NiAu3 (space group P4/mmm), Ag substituting for Au (next to 12 Au), 1 in 24 by PBEsol -> energy of substitution -0.2 eV
BPTa2 (space group P63/mmc, hexagonal), neutral Ta vacancy (V_Ta), 32-atom cell, μi = μi(pure element) by HSE06 (remark: doubtful: it includes the strain energy of another functional's geometry) -> energy of formation 6.4 eV
MgCu2I4 (magnesium copper iodide) (space group I-42m, tetragonal) by PBEsol+D3(BJ) -> stiffness matrix element C44 15.91 GPa, Poisson's ratio (Hill) 0.342, longitudinal wave speed cL in a polycrystal 2.916 km s⁻¹, vt (polycrystal) 1.430 km s⁻¹, θD from the mean sound velocity 154.4 K
Co2GaGe2 (space group P-3m1), neutral Co vacancy, 30-atom cell, from the pure elements by PBEsol -> energy of formation 0.8 eV
Be3CdZn3S7 (beryllium cadmium zinc sulfide) (space group R3m, rhombohedral) by r²SCAN+D4 -> calculated widest gap in the density of states around EF 2.392 eV, calculated energy gap between occupied and unoccupied states 2.392 eV
Ca2Pt4Al3Si (calcium platinum aluminum silicide) (space group P-4m2, tetragonal), Ga-for-Al substitution (Ga_Al) (5-fold site), site fraction 1/12 by r2SCAN -> electronic DOS in a window of about ±0.4 eV centered on the Fermi energy 0.447 states/eV per atom
Cs2CaZn2Se2S2 (space group C2/m) by PBEsol -> V/N 27 Å^3/atom
Fe5Ni7 (space group C2/m), (100) surface, 10.5 Å film by HSE06 -> workfunction 4.3 eV